Calculations on Pb substituting for Ga in Hf2GaSb3 (P-4m2) (1 in 4) with PBEsol yield a substitution energy E<sub>sub</sub> of 1.30 eV.
Calculations on Fe<sub>In</sub> (next to 1 As and 3 P) in ordered InAs<sub>0.5</sub>P<sub>0.5</sub> (P3m1, No. 156) (1 in 18) with PBEsol yield a substitution energy E<sub>sub</sub> of 1.68 eV.
Calculations on Sn<sub>Ge</sub> (site 3 of 3) in ordered Si<sub>0.5</sub>Ge<sub>0.5</sub> (Imm2, No. 44) (1 in 15) with LDA (remark: doubtful: it includes the strain energy of another functional's geometry) yield a substitution energy E<sub>sub</sub> of 0.38 eV.
With SevenNet-l3i5 (machine-learned potential), we obtain for C<sub>N</sub> (site 2 of 2) in beta-trisilicon tetranitride (1 in 16) a substitution energy E<sub>sub</sub> of 3.63 eV.
Calculations on O substituting for F (site 4 of 4) in GaAl2F9 (Cmmm) (1 in 18) with PBEsol yield a substitution energy E<sub>sub</sub> of 3.82 eV.
Calculations on Se substituting for Sb (site 1 of 5) in In4Al2PSb5 (P3m1) (1 in 15) with MACE-MPA-0+D3(BJ) (machine-learned potential) yield a substitution energy E<sub>sub</sub> of -0.84 eV.
Calculations on S<sub>N</sub> (site 4 of 4) in In<sub>3</sub>Al<sub>2</sub>GaN<sub>6</sub> (Cm, No. 8) (1 in 24) with PBEsol (remark: doubtful) yield a substitution energy E<sub>sub</sub> of 1.27 eV.
Calculations on Cr<sub>Fe</sub> in MnFePtNi (P4mm, No. 99) (1 in 8) with LDA yield a substitution energy E<sub>sub</sub> of -0.06 eV.
Calculations on Ta<sub>W</sub> in W<sub>2</sub>MoN<sub>3</sub> (P-6m2, No. 187) (1 in 8) with PBE (remark: doubtful: it includes the strain energy of another functional's geometry) yield a substitution energy E<sub>sub</sub> of -2.30 eV.
With PBE, we obtain for P<sub>Si</sub> (site 3 of 4) in ordered Sn<sub>0.2</sub>Ge<sub>0.4</sub>Si<sub>0.4</sub> (Cm, No. 8) (1 in 12) (remark: doubtful) a substitution energy E<sub>sub</sub> of 0.20 eV.
With PBE+D3, we obtain for Bi substituting for Ge in GeSiO4 (C2221) (1 in 4) (remark: doubtful: it includes the strain energy of another functional's geometry) a substitution energy E<sub>sub</sub> of 3.31 eV.
Calculations on N<sub>C</sub> in Li<sub>2</sub>Fe<sub>2</sub>CS (P4mm, No. 99) (1 in 4) with SevenNet-0 (machine-learned potential) (remark: doubtful: it relaxed to a cell whose proportions differ from the given one's by over 8%) yield a substitution energy E<sub>sub</sub> of -0.94 eV.
Calculations on Ti<sub>W</sub> (site 1 of 7) in TaW<sub>7</sub>N<sub>8</sub> (Pm, No. 6) (1 in 14) with PET-OMAD-S (machine-learned potential) yield a substitution energy E<sub>sub</sub> of -4.08 eV.
Calculations on Ge<sub>P</sub> (next to 1 Si and 3 Zn) in zinc silicon diphosphide (R3m, No. 160) (1 in 14) with SevenNet-0 (machine-learned potential) yield a substitution energy E<sub>sub</sub> of 0.79 eV.
With PBE, we obtain for S<sub>O</sub> (site 1 of 3) in BaAl<sub>5</sub>O<sub>9</sub> (P6<sub>3</sub>/mmc, No. 194) (1 in 18) (remark: doubtful) a substitution energy E<sub>sub</sub> of 3.23 eV.
With PBEsol, we obtain for Ru<sub>Ir</sub> in γ-Ir<sub>2</sub>Zn<sub>11</sub> (1 in 4) a substitution energy E<sub>sub</sub> of 0.72 eV.
With PBEsol, we obtain for P<sub>As</sub> in cubic boron monoarsenide (1 in 27) a substitution energy E<sub>sub</sub> of -0.73 eV.
Calculations on Ga<sub>Sn</sub> in Sr<sub>2</sub>SnS<sub>4</sub> (Ama2, No. 40) (1 in 4) with SevenNet-l3i5 (machine-learned potential) yield a substitution energy E<sub>sub</sub> of -0.07 eV.
With r2SCAN, we obtain for Se<sub>N</sub> (site 2 of 4) in ordered Ga<sub>2.5</sub>Al<sub>0.5</sub>N<sub>2</sub>As (P3m1, No. 156) (1 in 12) a substitution energy E<sub>sub</sub> of 0.45 eV.
Calculations on Sn substituting for Al in FeAl (Pm-3m) (1 in 16) with PBE yield a substitution energy E<sub>sub</sub> of 1.38 eV.
With r2SCAN+rVV10, we obtain for Bi<sub>Mg</sub> (site 1 of 2) in ordered Mg<sub>0.6</sub>Zn<sub>0.4</sub>O (I4/mmm, No. 139) (1 in 15) a substitution energy E<sub>sub</sub> of 8.14 eV.
Calculations on B<sub>C</sub> (site 2 of 2) in Hf<sub>4</sub>C<sub>3</sub>N (R-3m, No. 166) (1 in 12) with PET-OMat-S (machine-learned potential) yield a substitution energy E<sub>sub</sub> of 1.28 eV.
With PBE, we obtain for N<sub>C</sub> in ordered Ti<sub>2</sub>In<sub>0.5</sub>Al<sub>0.5</sub>C (P-6m2, No. 187) (1 in 8) (remark: doubtful: it includes the strain energy of another functional's geometry) a substitution energy E<sub>sub</sub> of -2.12 eV.
With r2SCAN, we obtain for Al<sub>Si</sub> in elemental silicon-III (1 in 32) a substitution energy E<sub>sub</sub> of 0.58 eV.